First-principles data

Crystal  Space group  System  Functional  Remark  Result
aqueous H2O2 + HCl oxidation of the Si–H bond of Si(OH)3-H  -  3 additional explicit water molecules, 1 M preassociated etchant, stepwise oxidation  LC-ωPBE-D3(BJ)/SMD//B3LYP-D4  this method missed its lab check  ΔG‡(25 °C, largest rise from reactants or any earlier minimum) 126.4 kJ mol⁻¹; per-bond log10 TST rate (rate in s⁻¹) for 1 M preassociated etchant at T = 25 °C -9.4
zinc-blende GaAs  F-43m  As on Ga's site next to B on Ga's site, charge 0, atom: As with 4 As at 2.53 to 2.67 Å, part of the defect  r²SCAN  -  ground-state q_Bader(As) 0.21 e; Δq_Bader(As) relative to the pristine bulk 0.88 e
reaction of aqueous [Hg(H2O)6]2+ with Br- to form [HgBr(H2O)4]+ and 2 H2O  -  -  r2SCAN-D4/SMD//B3LYP-D4 with no outer waters  the same calculation in ωB97M-V/SMD missed its lab check; the method's mean absolute error on like measurements is 10.1 log units  log K for binding at 25 °C 19.0
polar orthorhombic (Pca21) HfO2 with N on 1.56% of the anion sites and H on 1.56% of the anion sites  -  stress-free, Hf32O62NH cell, single domain, axis 1 the long one and 3 along the polarization as counted from fluorite  r2SCAN+rVV10  not checked against measurements  elastic stiffness constant C44 96 GPa; elastic stiffness constant C55 99 GPa; elastic stiffness constant C66 138 GPa
otherwise clean GaP(110)  -  reaction H* + H* → H2(g) (recombinative desorption) at two top atoms that face each other across a trough (Ga-H and P-H), 1.25 nm² cell  r2SCAN+rVV10  this method missed its lab check on barriers  reaction barrier 0.77 eV
Si(100)-2×1 fully terminated by H–Si–Si–H dimers  -  reaction Si-H* + SiH2(NHtBu)2 → Si-NHtBu* + SiH3(NHtBu) (ligand's swap with surface hydrogen), 1.18 nm² supercell  HSE06-D3(BJ)//r2SCAN+rVV10 with a ωB97M-V cluster correction  not checked against measurements  binding energy of the reactant to the surface (negative if bound) -0.67 eV; E_rxn (non-interacting reactants to non-interacting products) 0.03 eV; relative energy of the adsorbed product state before desorption (separated reactants = 0) -0.44 eV; ΔE_des (gaseous product) 0.47 eV
InAlP2 (P-4m2) with 6.25% of the P sites occupied by S (1.4×10²¹ cm⁻³)  -  ordered-alloy model without spin-orbit coupling, periodic arrangement of neutral dopant atoms, undoped bulk r2SCAN cell dimensions  LAK on r2SCAN geometries  not checked against measurements; the sampled k-points may miss some valleys  Fermi level relative to the conduction band minimum of the undoped host at the same electron concentration with a jellium background 0.355 eV
Hf0.5Zr0.5O2/SiO2 on Si(001)  -  Hf atom (bonded to 1 H at 1.86 Å and 6 O at 2.00 to 2.52 Å; bonded to the added H; 0.9 Å into the amorphous SiO2 from the SiO2/Hf0.5Zr0.5O2 interface nearest the channel's lower face) at interstitial H (charge -1; 1.8 Å into the amorphous SiO2 from the SiO2/Hf0.5Zr0.5O2 interface nearest the channel's lower face) in a stack  r2SCAN ΔSCF on HSE06 geometries  atoms' shifts narrowly missed their lab check; one small model of the interface; a final state kept from drawing electrons into an empty level; the frozen core made Hf's shifts 21% too large in test molecules; includes this model's interface dipole  Hf 4f core-electron binding energy shift (ΔCEBE), zeroed at the interior average of the amorphous Hf0.5Zr0.5O2 film without the defect -0.52 eV